DFT results

Crystal & Space group & System & Theory & Remark & Largest on-site spin moment [μB] \\
\hline
Pb$_6$Zr$_3$Ti$_3$O$_{17}$Cl & Cm & - & PBEsol & doubtful & 0.058 \\
Rb$_2$ZnNiCl$_6$ & P$\bar{3}$m1 & - & LDA (VWN)+U & - & 1.621 \\
Zn$_{15}$PS$_{14}$ & Cm & - & PBE & doubtful & 0.018 \\
rosiaite (PbSb$_2$O$_6$) & - & W substituting for Sb, 1 of 12 replaced & r²SCAN & doubtful & 0.384 \\